DFT results

crystal; symmetry; system; experiment; theory; remark; result
fluorite-type NiSi2; -; -; formation enthalpy -92.9 kJ/mol (298 K); PET-OMat-S (machine-learned potential); -; formation energy per atom -0.3 eV atom⁻¹
MgNiSn2O6; R3, #146; -; -; DFT (PBEsol); doubtful; direction-averaged hole mass m_h (harmonic mean) 8.889 m0
NdCuIn3; I4mm, #107; -; -; DFT (PBEsol); -; formation energy per atom -0.3 eV atom⁻¹
Cs2HfBr5I; I4mm, #107; +2% (110) biaxial strain; -; vdW-DF-C09; -; calculated smallest direct gap 2.736 eV
TiTaO4; I-4m2; -; -; DFT-LDA; -; net spin moment 0.1 μB/atom
Hf3N4; Pnma, #62; -; Hf3N4 (phase not stated): bulk modulus 227 GPa; r2SCAN meta-GGA; -; K_0 219 GPa
Nb6FeRh; Pm-3, #200; -; -; PET-OMat-S (machine-learned potential); -; formation energy per atom -0.1 eV atom⁻¹
α-O; C2/m, #12; under 3 GPa; -; mTASK; -; highest spin moment of any atom 0.850 Bohr magnetons